DFT results

According to HSE06 on r2SCAN geometries, an O atom (bonded to 1 In, 1 Ga and 1 Zn at 1.80 to 2.10 Å) in amorphous InGaZnO4 (defect-free, quenched sample 3) (remark: such values missed their lab check; a learned potential made the glass) has a ¹⁷O quadrupolar coupling constant C_Q of 5.73 MHz.